First-principles data

Formula	Space group	Method	Resistivity times mean free path, ρλ (along c) [10⁻¹⁶ Ω m²]
SrPtSn	P4/nmm	r²SCAN	44.88
KSr3Zn2	P4mm	r²SCAN	25.96